DFT results

Compound & Space group & Case & Theory & Remark & Result \\
\hline
MoO3-II & P21/m & Bi substituting for Mo, 25% Bi & DFT (LDA) & - & total magnetic moment per cell 0.993 μ_B \\
La$_6$Au$_3$CdCu$_{11}$Sn$_9$ & C222 & - & DFT-PBEsol & - & N(E) within ~0.4 eV of E$_F$ 0.443 states/eV per atom \\
Fe2Al & - & (0001) film, about 10 Å thick ({111} on the underlying cubic axes), with Co for the outermost Fe & WC & - & WF 3.80 eV \\
B$_5$P$_2$AsSb$_2$(11$\bar{2}$0) & R3m & d$_{slab}$ = 6.9 Å & BLYP+D3(BJ) & - & ionization potential 4.79 eV \\
rock-salt scandium(III) nitride & - & La-on-Sc substitution (La$_{Sc}$), 1 of 16 replaced & DFT (LDA) & - & ΔE$_{sub}$ 3.88 eV \\
HfPdCu(110) & I4mm & d$_{slab}$ = 14.3 Å & WC & - & WF 4.43 eV \\
Y4Ag2InGa & R-3m & - & DFT-PBEsol & - & formation energy per atom -0.48 eV/atom \\
CaAl$_2$O$_4$ (calcium monoaluminate) & P2$_1$/m & (010)-oriented surface, d$_{slab}$ = 9.4 Å & DFT-r2SCAN & - & calculated E$_g$ (direct) 4.636 eV \\
Mg$_2$Y$_2$Ag$_3$Au & I4mm & - & DFT-r2SCAN & - & incompressibility 70 GPa \\
InCrO$_3$(001) & Pnma & d$_{slab}$ = 10.3 Å & DFT-PBEsol & not the ground state; doubtful: the k-mesh, or the interpolation on it, may be too coarse & total magnetic moment per atom 0.60 μ_B/atom \\
CaCr2HfO6 & R3 & Mn substituting for Cr (site 1 of 2), 1 in 8 & DFT-r2SCAN & - & a 5.278 Å; lattice parameter c 13.71 Å; ⟨d$_{NN}$⟩ (dopant site, 6-fold coordination) 2.018 Å; ΔV$_{atom}$/V$_{atom}$ 0.344 % \\
Sr$_3$PdAl$_3$Ge$_2$ & P$\bar{6}$2m & - & MACE-MPA-0 (machine-learned potential) & - & elastic constant C$_{44}$ 42.98 GPa; maximum phonon frequency at Γ (simulation cell) 232.7 1/cm; Poisson's ratio ν$_H$ in the Hill approximation 0.273; longitudinal acoustic velocity (polycrystalline average) 4.256 km s⁻¹; isotropic aggregate V$_S$ 2.379 km s⁻¹; elastic Debye temperature θ$_D$ 274.7 K \\